Computed values

Rb2TiF4Cl2 in #12 by SevenNet-0 (machine-learned potential) (remark: without LO-TO splitting) → top optical phonon 574 cm⁻¹
Cs2SnBrCl3I2 in Fmm2 by r²SCAN+D3(BJ)-ATM+SOC → energy of formation -1.62 eV per atom